Computed values

## As vacancy near the heterointerface of Al0.25Ga0.75As grown pseudomorphically on GaAs(001), distance from interface 1 into GaAs = 0.7 Å, 4 bonds to Ga
TASK results
remark: one site in one model; the defect moves or rebonds away from this site; not converged with the cell's size; the same calculation in HSE06 missed its lab check
-1/-3 CTL relative to the GaAs VBM: 0.80 eV

## vacant oxygen site near the boundary between the Al2O3 overlayer and arsenic-terminated GaAs(001), d = 1.8 Å from interface 1 (upper As-terminated GaAs(001)/a-Al2O3 interface) into amorphous Al2O3, coordinated by 3 Al
DFT-r2SCAN results
remark: one site in one model; one charge is only metastable; the glass itself may hold the carrier; the same calculation in HSE06 missed its lab check
0/-1 CTL relative to the GaAs VBM: 1.24 eV

## vacant oxygen site near the boundary between the HfO2 overlayer and gallium-terminated GaAs(001), 4.4 Å into the amorphous HfO2 from interface 2, the lower cation-terminated (001) face of GaAs against HfO2, at a site bonded to 3 Hf
TASK results
remark: one site in one model; a lower structure may be missing; the same calculation in HSE06 missed its lab check
+2/+1 CTL relative to the GaAs VBM: 1.31 eV